Simulation summary

[PBEsol ΔSCF on r²SCAN+rVV10 geometries] clean monoclinic HfO2(001) surface, surface Hf atom (bonded to 6 O, and to O of the adsorbate; 1.1 Å below the adsorbate-free surface's top heavy atom) beside intact adsorbed acetylacetone (enol), adsorbate coverage of 0.95 per nm² (remark: its lab check passed, but had no case like this; the surface is metastable, as it has a lower form; at best metastable, as a reacted form is lower; a bond of the surface opens; less sure for a transition metal in a compound): ΔBE(Hf 4f7/2) vs. the substrate peak = 0.14 eV